Computed values

gas-phase ligand-exchange reaction RuH(O)F3 + BH3 → RuH2(O)F2 + BH2F by ωB97X-D3(BJ) (remark: a species has a lower, rearranged form) → ΔS of reaction at 1 bar and 298 K 17.4 J/(mol K), ΣZPE(products) − ΣZPE(reactants) 3.2 kJ/mol
the gas-phase oxidative addition CoCl2 + CH4 → CoH(CH3)Cl2 by ωB97X-D3(BJ) (remark: spin-contaminated; a species has a lower, rearranged form) → ΔS of reaction at 1 bar and 298 K -119.5 J/(mol K), ΣZPE(products) − ΣZPE(reactants) -3.5 kJ/mol
the gas-phase reaction Mo(N(CH3)2)4 + cyclo[NHSiH2NHSiH2] → Mo(cyclo[NSiH2NHSiH2])(N(CH3)2)3 + HN(CH3)2, second reactant: a molecular model of a silazane ring of two Si; surface modeled: silicon nitride by ωB97X-D3(BJ) (remark: a structure keeps a stray imaginary mode) → ΔS of reaction at 1 bar and 298 K 17.5 J/(mol K), ΣZPE(products) − ΣZPE(reactants) 3.3 kJ/mol
gas-phase ligand-exchange reaction MoH(O)2Br + AlH3 → MoH2(O)2 + AlH2Br by ωB97X-D3(BJ) → ΔS of reaction at 1 bar and 298 K 6.0 J/(mol K), ΣZPE(products) − ΣZPE(reactants) 3.9 kJ/mol
the gas-phase ligand exchange TaH(CH3O)4 + BH3 → TaH2(CH3O)3 + BH2OCH3 by ωB97X-D3(BJ) → ΔS of reaction at 1 bar and 298 K 26.1 J/(mol K), ΣZPE(products) − ΣZPE(reactants) 7.4 kJ/mol
gas-phase addition Mo((CH3)3CN)2Cl2 + BCl3 → Mo(BCl2NC(CH3)3)((CH3)3CN)Cl3 by ωB97X-D3(BJ) → ΔS of reaction at 1 bar and 298 K -188.4 J/(mol K), ΣZPE(products) − ΣZPE(reactants) 7.0 kJ/mol
gas-phase formation of ScBrF2 and HBr from ScBr2F and HF by protonolysis by ωB97X-D3(BJ) → ΔS of reaction at 1 bar and 298 K 5.4 J/(mol K), ΣZPE(products) − ΣZPE(reactants) -5.7 kJ/mol
gas-phase abstraction Ru(C6H6)(chd) + Br → Ru(cyclo[CH2CHCHCHCHCH])(C6H6) + HBr, chd: 1,3-cyclohexadiene by ωB97X-D3(BJ) → ΔS of reaction at 1 bar and 298 K 30.1 J/(mol K), ΣZPE(products) − ΣZPE(reactants) -20.2 kJ/mol
gas-phase insertion MoHCp(CO)3 + SiH2 → Mo(SiH3)Cp(CO)3 by ωB97X-D3(BJ) → ΔS of reaction at 1 bar and 298 K -166.5 J/(mol K), ΣZPE(products) − ΣZPE(reactants) 19.6 kJ/mol
the gas-phase protolysis RuF5 + CH3OH → Ru(CH3O)F4 + HF by ωB97X-D3(BJ) → ΔS of reaction at 1 bar and 298 K -17.4 J/(mol K), ΣZPE(products) − ΣZPE(reactants) -5.7 kJ/mol
gas-phase formation of WO(CH3O)3F and HF from WO(CH3O)2F2 and CH3OH by protonolysis by ωB97X-D3(BJ) → ΔS of reaction at 1 bar and 298 K -24.4 J/(mol K), ΣZPE(products) − ΣZPE(reactants) -5.9 kJ/mol
gas-phase reaction Hf(OMe)4 + H2O → Hf(OH)(OMe)3 + MeOH by PBE0-D3(BJ) (remark: not checked against measurements) → reaction entropy ΔSr (298 K, 1 bar) 43 J/(mol K)
gas-phase protolysis Pt(CH3)2(NH2)Cp + NH3 → Pt(CH3)(NH2)2Cp + CH4 by ωB97X-D3(BJ) → ΔS of reaction at 1 bar and 298 K -16.9 J/(mol K), ΣZPE(products) − ΣZPE(reactants) -0.1 kJ/mol
gas-phase abstraction Pt(CH3)3Cp + Cl → Pt(CH2)(CH3)2Cp + HCl by ωB97X-D3(BJ) → ΔS of reaction at 1 bar and 298 K 28.9 J/(mol K), ΣZPE(products) − ΣZPE(reactants) -19.0 kJ/mol
gas-phase abstraction Cu(P(CH3)3)(acac) + O → Cu(CH3C(O)CHC(CH2)O)(P(CH3)3) + OH, acac: acetylacetonate by ωB97X-D3(BJ) → ΔS of reaction at 1 bar and 298 K 24.8 J/(mol K), ΣZPE(products) − ΣZPE(reactants) -13.1 kJ/mol
homogeneous gas reaction of IrH(CO)3 with N2O yielding IrH(O)(CO)3 and N2 by transfer of an oxygen atom by ωB97X-D3(BJ) (remark: a species has a lower, rearranged form) → ΔS of reaction at 1 bar and 298 K -2.1 J/(mol K), ΣZPE(products) − ΣZPE(reactants) -5.4 kJ/mol
gas-phase ligand exchange Ni(Me-amd)2 + SiH2Cl2 → Ni(Me-amd)Cl + SiH2ClN(C(CH3)(NCH3))(CH3), Me-amd: N,N'-dimethylacetamidinate by ωB97X-D3(BJ) → ΔS of reaction at 1 bar and 298 K 37.8 J/(mol K), ΣZPE(products) − ΣZPE(reactants) 1.3 kJ/mol
gas-phase ligand-exchange reaction Zr(CH3)2F2 + Al(CH3)3 → Zr(CH3)3F + Al(CH3)2F by ωB97X-D3(BJ) → ΔS of reaction at 1 bar and 298 K 8.8 J/(mol K), ΣZPE(products) − ΣZPE(reactants) -2.5 kJ/mol
gas-phase ligand-exchange reaction AlH(C2H5)2 + BH3 → AlH2(C2H5) + BH2CH2CH3 by ωB97X-D3(BJ) → ΔS of reaction at 1 bar and 298 K 28.7 J/(mol K), ΣZPE(products) − ΣZPE(reactants) 0.8 kJ/mol
gas-phase ligand-exchange reaction TaHF4 + AlH3 → TaH2F3 + AlH2F by ωB97X-D3(BJ) → ΔS of reaction at 1 bar and 298 K 13.6 J/(mol K), ΣZPE(products) − ΣZPE(reactants) 5.1 kJ/mol
gas-phase formation of InCl3 and CH4 from In(CH3)Cl2 and HCl by protonolysis by ωB97X-D3(BJ) → ΔS of reaction at 1 bar and 298 K -22.8 J/(mol K), ΣZPE(products) − ΣZPE(reactants) 8.7 kJ/mol
gas-phase Rh(C2H4)(acac) + CH3OH oxidative addition yielding RhH(C2H4)(CH3O)(acac), acac: acetylacetonate by ωB97X-D3(BJ) → ΔS of reaction at 1 bar and 298 K -169.8 J/(mol K), ΣZPE(products) − ΣZPE(reactants) 0.2 kJ/mol
the gas-phase ligand exchange PtH2(CH3)Cp + AlH3 → PtH3Cp + AlH2(CH3) by ωB97X-D3(BJ) → ΔS of reaction at 1 bar and 298 K 41.4 J/(mol K), ΣZPE(products) − ΣZPE(reactants) 0.1 kJ/mol